First-principles data

When orthorhombic Ti6V6Cr2Cu (#69) is calculated with r²SCAN+rVV10 (remark: doubtful: it includes the strain energy of another functional's geometry), the ΔH_mix relative to Ti2V2Cu (I4/mmm) and Ti2V2Cr (I4/mmm) is -33.88 meV per atom.